| Crystal | Symmetry | Method | Result |
|---|---|---|---|
| AgLaSrTeS₂ | Cmcm, no. 63 | r2SCAN+rVV10 | electron effective mass m_e* along the a direction 0.51 m_e; electron effective mass m_e* along the c direction 1.2 m_e; conduction-band effective mass along b 3.1 m_e |
| UPm₂Sr₃P₆ | C2/m, no. 12 | r2SCAN+rVV10 | conduction-band effective mass along b 6.4 m_e; m_e* (12° from [100]) 8.1 m_e; electron m* at 12° relative to the a–b plane normal 9.2 m_e |
| NiMn3Sn2(PO4)6 | P1 | r2SCAN+U | m_e* at 8° from [01−1] 13 m_e; m_e* (8° from [100]) 16 m_e |
| C₄H₂N₂O₂STl₂ | P2₁/c, no. 14 | r2SCAN+rVV10 | electron m* at 6° relative to the a–b plane normal 0.66 m_e; conduction-band effective mass along b 1.0 m_e; m_e* (6° from [100]) 1.4 m_e |
| V₂KRb₂F₇ | I4/mmm, no. 139 | r2SCAN+U | conduction-band effective mass parallel to the ab plane 0.53 m_e; electron effective mass m_e* along the c direction 0.68 m_e |
| NbBa₃LiO₆ | R-3c, no. 167 | r2SCAN | conduction-band effective mass parallel to the ab plane 1.7 m_e; electron effective mass m_e* along the c direction 0.65 m_e |
| Zn₄Si₂O₉H₂ | Cm, no. 8 | r2SCAN | conduction-band effective mass along b 0.44 m_e; m_e* at 17° from c 0.45 m_e; effective electron mass at 17° to the a* axis 0.47 m_e |
| PrLaK₂S₄ | P2/m, no. 10 | r2SCAN+rVV10 | electron m* at 12° relative to the a–b plane normal 0.76 m_e; electron mass transverse to that direction 0.62 m_e |
| C₁₇H₁₂BrNO | P-1, no. 2 | r2SCAN+rVV10 | effective electron mass at 5° to the a* axis 4.0 m_e; m_e* at 3° from [01−1] 6.6 m_e; effective mass of electrons (27° from the normal to the a–c plane) 13 m_e |
| CrPbTl₂Cl₆ | P-1, no. 2 | r2SCAN+U+rVV10 | electron effective mass m_e* along the a direction 2.5 m_e; conduction-band effective mass at 6° to the b direction 12 m_e |
| CdPdF6 | R-3 | r2SCAN | conduction-band effective mass parallel to the ab plane 5.0 m_e; electron effective mass m_e* along the c direction 2.5 m_e |
| Rb4Au2AsP | Amm2 | r2SCAN+rVV10 | electron effective mass m_e* along the a direction 0.19 m_e; conduction-band effective mass along b 0.55 m_e; electron effective mass m_e* along the c direction 0.67 m_e |
| NpLa₂Rb₂S₆ | C2/m, no. 12 | r2SCAN+rVV10 | conduction-band effective mass along b 3.1 m_e; electron effective mass m_e* along the a direction 3.9 m_e |
| C₈H₄N₁₆O₂ | P2₁/c, no. 14 | r2SCAN+rVV10 | conduction-band effective mass along b 13 m_e; electron effective mass m_e* along the c direction 48 m_e |
| C₁₄H₁₇NO₂S₃ | P-1, no. 2 | r2SCAN+rVV10 | conduction-band effective mass at 15° to the b direction 10 m_e; electron m* at 16° relative to the a–b plane normal 25 m_e; effective electron mass at 18° to the a* axis 32 m_e |
| SnLiKCl₆ | P-31c, no. 163 | r2SCAN+rVV10 | conduction-band effective mass parallel to the ab plane 1.8 m_e; electron effective mass m_e* along the c direction 2.5 m_e |
| C₃₂H₃₆N₂ | P-1, no. 2 | r2SCAN+rVV10 | m_e* (16° from [100]) 0.93 m_e; effective mass of electrons (17° from the normal to the a–c plane) 4.3 m_e |
| SnCo₃O₈ | P6₃mc, no. 186 | r2SCAN+U | conduction-band effective mass parallel to the ab plane 5.0 m_e |
| BaBS₃ | P1, no. 1 | r2SCAN+rVV10 | effective electron mass at 13° to the a* axis 0.69 m_e; electron m* at 20° relative to the a–b plane normal 2.5 m_e; conduction-band effective mass at 20° to the b direction 2.6 m_e |
| V₂Tl₃LiCl₉ | C2/m, no. 12 | r2SCAN+U | electron effective mass m_e* along the c direction 9.1 m_e |
| RaBePO₄F | Cc, no. 9 | r2SCAN | conduction-band effective mass along b 0.40 m_e; electron mass transverse to that direction 0.44 m_e |
| ScYLa₂Se₆ | P2₁/c, no. 14 | r2SCAN+rVV10 | conduction-band effective mass along b 1.0 m_e; electron m* at 12° relative to the a–b plane normal 2.0 m_e; m_e* (12° from [100]) 3.4 m_e |
| FeCm₃O₆ | Cmc2₁, no. 36 | r2SCAN+U | electron effective mass m_e* along the a direction 17 m_e; electron effective mass m_e* along the c direction 26 m_e |
| DyTbTl₂S₄ | P2/m, no. 10 | r2SCAN+rVV10 | effective mass of electrons along the ab-plane normal 0.77 m_e; electron effective mass m_e* along the a direction 1.3 m_e; conduction-band effective mass along b 1.3 m_e |
| RbBe2F5 | C2 | r2SCAN | electron effective mass m_e* along the c direction 0.57 m_e; electron effective mass perpendicular to the bc plane 0.60 m_e; conduction-band effective mass along b 0.60 m_e |
| CaAgNa₂Br₅ | Cmc2₁, no. 36 | r2SCAN+rVV10 | electron effective mass m_e* along the c direction 0.36 m_e; electron effective mass m_e* along the a direction 0.37 m_e; conduction-band effective mass along b 0.38 m_e |
| PdHg₂KBr₈ | P-1, no. 2 | r2SCAN+rVV10 | conduction-band effective mass along the [110] axis 0.62 m_e; m_e* at 3° from [1−10] 5.2 m_e; electron m* at 2° relative to the a–b plane normal 11 m_e |
| CdSb2O4 | C2/m | r2SCAN+rVV10 | conduction-band effective mass along b 0.56 m_e; m_e* at 5° from c 0.64 m_e; effective electron mass at 5° to the a* axis 1.8 m_e |
| In₂GeSe | I-42d, no. 122 | r2SCAN+rVV10 | conduction-band effective mass parallel to the ab plane 0.026 m_e; electron effective mass m_e* along the c direction 0.027 m_e |
| Dy3NSe3 | Pnma | r2SCAN | conduction-band effective mass along b 0.22 m_e; electron effective mass m_e* along the c direction 1.0 m_e; electron effective mass m_e* along the a direction 1.5 m_e |
| KLiZn2Br6 | C2/c | r2SCAN+rVV10 | m_e* (2° from [100]) 0.42 m_e; electron m* at 2° relative to the a–b plane normal 0.43 m_e; conduction-band effective mass along b 0.49 m_e |
| aluminium oxide | Pnnm, no. 58 | r2SCAN | electron effective mass m_e* along the c direction 0.43 m_e; electron effective mass m_e* along the a direction 0.46 m_e; conduction-band effective mass along b 0.52 m_e |